DFT results

fluorinated wurtzite ZnO(0001), with 5.6 bridging F per nm², etch step *ZnF2 + *O + HF(g) + H2O(g) → *ZnF2-F + *O-H + H2O(g), where F is shared with Zn and Zn (HF splitting its H-F bond over ZnF2 and O, with H2O as the proton's relay), A = 1.08 nm² per surface cell / r2SCAN+rVV10 (remark: the polar slab has an unscreened field) / zero-point energy correction to the activation barrier, relative to the adsorbed state: -0.10 eV / zero-point energy correction to the transition-state energy, relative to the separated reactants: 0.10 eV / ZPE correction to the coadsorption energy of the two reactant molecules before reaction: 0.20 eV
LaCl3(10-10), ligand transfer Cl* + Zn(C2H5)2 → C2H5* + ZnCl(C2H5), which hands C2H5 to a top La atom (originally bonded to 8 Cl), 1.96 nm² cell / ωB97M-V//r2SCAN+rVV10 (remark: r2SCAN+rVV10 missed its lab check on barriers; a lower path may exist) / energy barrier from the adsorbed state: 1.51 eV / transition-state energy relative to the separated reactants: 0.53 eV / reverse activation energy from the adsorbed products: 0.55 eV / overall energy barrier, desorption included (largest energy rise from any state to any later state): 2.01 eV
clean monoclinic ZrO2(-111) surface, O atom (bonded to C; one of 3 alike) of intact adsorbed dicobalt hexacarbonyl tert-butylacetylene, surface coverage 0.75 nm⁻² / r2SCAN+rVV10 (remark: at best metastable, as a reacted form is lower) / r(O-C): 1.16 angstrom / height relative to the topmost heavy atom of the surface before adsorption: 1.7 angstrom
rutile tin(IV) oxide, mercury substitutional on tin (HgSn), q = -1, S = 1/2, ~C_2h / r2SCAN on HSE06 geometries / total spin population on the Hg atoms: 0.27 electrons / total spin population on the O atoms: 0.72 electrons / total spin population on the Sn atoms: 0.01 electrons
a-InGaZnO4 with OH coverage of 6.9 nm⁻², surface Ga atom (bonded to 4 O, and to O of the adsorbate; 2.3 Å below the adsorbate-free surface's top heavy atom) beside the adsorbed product of the step O-SnMe(NMe2)2* + H2O → O-SnMe(NMe2)(OH)* + HNMe2 (earlier: SnMe(NMe2)3 binds at O-H and loses NMe2 as HNMe2), surface coverage 0.86 nm⁻² / HSE06 ΔSCF on r2SCAN+rVV10 geometries (remark: its lab check passed, but had no case like this; one small patch, and a learned potential made the glass; the surface is metastable, as it has a lower form; the product may have lower forms) / ΔEB(Ga 2p3/2) relative to the substrate line: 0.55 eV
*Co(CH2CHCH2)(CO)3 decomposition to *Co(CO)3 + *CH2CHCH2 over the Si-terminated (111) facet of CoSi2 already covered by 6.1 Co adatoms per nm², lateral cell area: 1.49 nm² / rev-vdW-DF2 (remark: this method missed its lab check on clean surfaces' barriers; the barrier may be far too high, as the path may not begin at the reactant's lowest pose; a lower path, on which other bonds change too, may exist; only an estimate, as no saddle converged; it binds differently on the clean surface; the clean surface's value is doubtful) / change in transition-state energy from the clean surface, with both energies relative to the gas: -2.09 eV
V_O–2H complex near the HfO2/Ge(001) interface, 0.4 Å from the upper (001) face of Ge, interface 1, into amorphous HfO2 / r2SCAN meta-GGA (remark: one site in one model; includes a wider rearrangement of the stack; its rebonding leaves an atom further out short of a bond; not checked against measurements) / total energy gain from adding 2 free H atoms, charge state -1 throughout: 4.76 eV / total energy gain from adding 2 free H atoms, charge state -2 throughout: 4.63 eV
amorphous Si2N2O with NH2, OH and NH surface densities of 1.7, 3.4 and 3.4 nm⁻², respectively, etch step (*N)(*O)2Si(NH2) + HF(g) → (*N)(*O)2SiF + NH3(g) (HF replacing NH2), Si site, starting coordination 2 O (1.63, 1.64 Å) + 2 N (1.71, 1.72 Å), rupture of the 1.71 Å bond, lateral cell area 1.18 nm² / RPBE//r2SCAN+rVV10 (remark: r2SCAN+rVV10 missed its lab check on barriers; its edge-sharing tetrahedra may be unusually reactive; one patch of a glass that a learned potential made; one site of one small amorphous model; the surface is metastable, as it has a lower form) / activation energy Ea with respect to the adsorbed reactant state: 0.74 eV / transition-state energy relative to the separated reactants: 0.13 eV / reverse activation energy relative to the adsorbed products: 1.31 eV
gallium zinc oxide (amorphous, 2 Ga per 1 Zn), O atom (bonded to 2 Ga and 1 Zn at 1.81 to 1.95 Å) (the higher in coupling of 2 such), melt-quench model no. 7, without defects / LAK on r2SCAN geometries (remark: such values missed their lab check; a learned potential made the glass) / ¹⁷O quadrupole coupling C_Q (eQV_zz/h): 5.12 MHz
amorphous In-Ga-Zn oxide (In:Ga:Zn = 1:4:1), O atom (bonded to 1 In and 2 Ga; 1.81 Å from the defect) at interstitial H (charge -1; as a hydroxyl; nearest metals Zn at 2.4 Å, Ga at 2.5 Å, Zn at 2.6 Å, Ga at 2.6 Å and In at 3.1 Å) / r2SCAN meta-GGA (remark: not checked against measurements; a learned potential made the glass; metals trap two of the electrons, and in HSE06 such forms are almost never as stable as charge +1; includes a lasting rearrangement of the glass; without the cell's charged background, about 0.2 eV higher per unit of positive charge; with the core hole its sign may differ) / initial-state O 1s binding energy relative to the average for oxygen in the defect-free film: 0.17 eV / initial-state O 1s core-level binding energy shift relative to the same atom in the defect-free structure: 0.47 eV
α-gallium mononitride, iron-beryllium pair (Fe(Ga)–Be(i)), energetically preferred configuration in each charge state / HSE06 hybrid DFT (remark: not checked against measurements) / defect level E(+2/+1) − Ev, hydrostatic strain with ΔV/V₀ = -1.5%: 1.178 eV / defect level E(+2/+1) − Ev, hydrostatic strain with ΔV/V₀ = +1.5%: 1.200 eV / defect level E(+2/+1) − Ev, (001) biaxial strain of -2%: 1.048 eV / defect level E(+2/+1) − Ev, (001) biaxial strain of +2%: 1.180 eV / CTL (+2/+1) from the valence band edge at -1% strain, [100] uniaxial loading, most favourable orientation: 1.135 eV / CTL (+2/+1) from the valence band edge at +1% strain, [100] uniaxial loading, most favourable orientation: 1.178 eV
V_Ga-H complex near the interface of coherently strained Al0.25Ga0.75N on GaN(0001), 4.2 Å into the Al0.25Ga0.75N from interface 1, the Ga face, (0001), of GaN against Al0.25Ga0.75N / HISS (remark: one site in one model; not checked against measurements) / H binding energy at fixed charge state q = 0 (free-atom reference, positive = bound): 5.03 eV / H binding energy at fixed charge state q = -1 (free-atom reference, positive = bound): 5.01 eV / H binding energy at fixed charge state q = -2 (free-atom reference, positive = bound): 5.05 eV / binding energy relative to an isolated H atom with the Fermi level at midgap of GaN (positive = bound): 5.01 eV / energy gain on capture of a neutral H atom from vacuum (Fermi level at the GaN conduction-band minimum, positive if exothermic): 3.67 eV
the gas-phase protolysis WOCl4 + CH3SH → WO(CH3S)Cl3 + HCl / PW6B95-D3(BJ)//ωB97X-D3(BJ) (remark: the same calculation in ωB97M-V missed its lab check on activation energies) / Δ‡H at 298 K (singlet PES, referenced to separated reactants): 11.9 kJ mol⁻¹
carborundum (SiC) (F-43m, no. 216), C primary knock-on atom (PKA), E_PKA = 35.7 eV, one run, T = 0 K, 184 atoms, CN = 4 (Si), initial velocity along [-0.2 -1 -0.57], 29° off the PKA→bonded neighbor vector, impact parameter b = 0.9 Å to Si 1.6 Å ahead / HSE06 on r2SCAN geometries (remark: not checked against measurements) / E_stored (relaxed defect configuration): 6.32 eV
AlSb (F-43m), recoiling Sb atom, bonded to 4 Al, 144-atom cell at 0 K, kicked along [-0.2 -1 -0.57], 29° from pointing at a bonded neighbour, on a line that passes 1.3 Å from the Al atom 2.3 Å ahead / r2SCAN molecular dynamics (remark: not checked against measurements) / excess energy of the relaxed damaged cell over the undamaged cell following a recoil of 17.2 eV: 4.64 eV
the gas-phase dissociative ionization e⁻ + TePh2 → TePh⁺ + Ph + 2 e⁻ / B2GP-PLYP-D3(BJ)//ωB97X-D3(BJ) (remark: not checked against measurements) / thermochemical reaction threshold ΔE(0 K): 10.67 eV
InP (F-43m), P vacancy at the In core of the 30° Shockley partial, Burgers vector 1/6⟨112⟩, line along ⟨110⟩, glide plane (111), core structure: glide set, with its core atoms paired along the line, one defect per 16.7 Å of line / r2SCAN meta-GGA (remark: not checked against measurements) / ε(+1/-1) − E_VBM in the bulk: 0.76 eV
dissociation of adsorbed MoO2F2 into adsorbed MoO2F and F on B-precovered Mo(110) (23.2 B atoms per nm²), lateral cell area: 1.12 nm² / harmonic transition-state theory on r2SCAN+rVV10//rev-vdW-DF2 (remark: the same calculation in rev-vdW-DF2 missed its lab check on clean surfaces' barriers; the barrier may be far too high, as the path may not begin at the reactant's lowest pose; the barrier may be far too high, as the top wasn't joined to the reactant; no saddle, as the path falls straight to the products; may be too fast, as any rise to the separated fragments isn't counted) / log10(kf/s⁻¹) at 200 °C: 8.7 / log10(kf/s⁻¹) at 300 °C: 9.4 / log10 of the reaction probability per gas-surface collision at 300 °C: 0.0
niobium disilicide (NbSi2) (P6222, no. 180), vacancy-assisted ruthenium migration, Nb-site species + V_Nb pair, chemical-potential range cut off by elemental precipitation or spontaneous vacancies, stability against other compounds not imposed / r2SCAN meta-GGA (remark: this method missed its lab check; an upper bound; diffusion in real samples may be far faster) / activation energy of diffusion with equilibrium vacancies, Nb-rich: 8.76 eV / activation energy of diffusion with equilibrium vacancies, Si-rich: 7.15 eV
excess sulfur atom in a-Ti37Al27C36, in one cell, at the most stable site, with nearby atoms Ti 2.41, Ti 2.45, Ti 2.47, Ti 2.52, Ti 2.57, Ti 2.66, Al 2.69, Ti 2.86 Å away / r2SCAN meta-GGA (remark: a most stable site has a host atom moved to another place, and a lower one may have been missed; a learned potential made the glass) / partial charge on sulfur from Bader analysis: -1.41 e / approximate partial volume of S: 3.2 Å³ / displacement of the most displaced host atom (C): 3.28 angstrom
(101) surface of α-cristobalite SiO2 with 4.9 Q³ silanols per nm², reaction O-AlMe2* + glycol → O-AlMe(OCH2CH2OH)* + CH4 (co-reactant's ligand exchange; following O-H* + AlMe3 → O-AlMe2* + CH4; the grafted Al is bonded to one O and one OH of the surface), lateral cell size 1.63 nm² / HSE06-D3(BJ)//r2SCAN+rVV10 (remark: not checked against measurements; includes a rearrangement of the surface) / E_ads before reaction (negative = bound): -1.24 eV
clean TiN(100) surface, C atom (in C2H6Ga; bonded to 3 H and Ga; one of 2 alike) of the adsorbed product of the step GaMe3 → GaMe2* + Me*, surface coverage 0.86 nm⁻² / PBEsol ΔSCF on r2SCAN+rVV10 geometries (remark: its lab check passed, but had no case like this; the program warned about the relaxation's electronic state; the product may have lower forms) / C 1s core-level binding energy (CLBE, Fermi-level reference, aligned to one measured peak): 284.08 eV
O_i point defect near the interface of a-ZrO2 on a-Al2O3, within the a-Al2O3 film, 1.5 Å away from interface no. 1, (1 Al, 3 Zr)-coordinated at net charge +2, (3 Al, 1 Zr)-coordinated at net charge -2 / HSE06 hybrid DFT (remark: one site in one model; the defect moves or rebonds away from this site; its depth differs with its charge; this method missed its lab check) / effective correlation energy U_eff at charge state +1: -1.02 eV
fluorinated (111)-oriented bixbyite In2O3 surface with 3.4 μ-F per nm², F atom (in F5Mo; bonded to Mo; one of 3 alike) of reacted MoF6 (split into F5MoO (with O from the slab, on In) and F (on In)), surface coverage 0.56 nm⁻² / PBEsol ΔSCF on r2SCAN+rVV10 geometries (remark: not checked against measurements; other products may be lower; less sure, as electrons probably drifted into a level that the hole pulls down) / F 1s BE shift (reference: F attached to Mo in MoF6 vapor): -1.96 eV
gas-phase dissociative ionization e⁻ + Ti(NMe2)3(O2CH) → Ti(NMe2)2(O2CH)⁺ + NMe2 + 2 e⁻ / PBE0-D3(BJ)//ωB97X-D3(BJ) (remark: not checked against measurements) / thermochemical reaction threshold ΔE(0 K): 8.74 eV
Si2N2O/Si(001) interface, N atom (bonded to 3 Si at 1.69 to 1.78 Å; 4.3 Å from the defect's centre; 1.7 Å into the amorphous Si2N2O from the interface) at an N vacancy (charge +1; 0.7 Å into the amorphous Si2N2O from the interface) in a stack / PBEsol ΔSCF on HSE06 geometries (remark: atoms' shifts narrowly missed their lab check; one small model of the interface; atoms move off their sites) / final-state relaxation contribution to the N 1s BE shift vs. the same atom with no defect: -0.17 eV
excess bromine atom in a-Ta36Si14N50, in one cell, at the highest saddle of the easiest endless path, with nearby atoms Si 2.30, Ta 2.48, N 2.53, Ta 2.60, N 2.63, Ta 2.70, Ta 3.01 Å away / r2SCAN meta-GGA (remark: a learned potential made the glass; no mode is imaginary here, as the unstable one also moves the host) / vibrational frequency ν_min of Br (lowest of 3 modes, fixed host): 112 cm^-1 / median of the three bromine vibration frequencies in the frozen-host approximation: 190 cm^-1 / highest of the three Br vibrational frequencies with host atoms fixed: 283 cm^-1
InAlP2 (P-4m2) with Ge on 3.12% of the In sites (3.4×10²⁰ cm⁻³), ordered alloy, periodic array of neutral dopants, at the undoped r2SCAN lattice, site symmetry -42m / r2SCAN meta-GGA (remark: not checked against measurements) / average bond length around Ge: 2.456 angstrom / off-centre displacement of germanium: 0.00 angstrom / magnetic moment per impurity atom: 0.72 Bohr magnetons / mean undoped-host bond length at the substitution site: 2.538 angstrom
Ru(CO)3 + SiHCl3 → RuH(SiCl3)(CO)3 (gas phase, oxidative addition) / r2SCAN-D4//ωB97X-D3(BJ) (remark: the same calculation in ωB97M-V missed its lab check on transition metals' reaction enthalpies) / ΔHr(T = 298 K): -184.4 kJ mol⁻¹
gas-phase dissociative ionization e⁻ + Si(OMe)3(acac) → Si(OMe)3⁺ + acac + 2 e⁻, acac: acetylacetonato / B2GP-PLYP-D3(BJ)//ωB97X-D3(BJ) (remark: not checked against measurements) / thermochemical reaction threshold ΔE(0 K): 10.42 eV
a Se vacancy with added 2 H near the interface of amorphous Al2O3 on monolayer WSe2, 1.6 Å into the monolayer WSe2 from interface 1 / HSE06+D3(BJ) (remark: one site in one model; this method missed its lab check) / a_iso (183W, atom with the most spin, q = -3): -44.0 MHz
Ta(110) bearing 0.8 terrace F per nm², etch step *TaF3 + *F → TaF4(g) (the Ta is an adatom, and takes F from the terrace), A = 1.23 nm² per surface cell / r2SCAN+rVV10 (remark: not checked against measurements; its electronic state is in doubt; the open-shell product is less sure) / ΔE to the separated products: 3.65 eV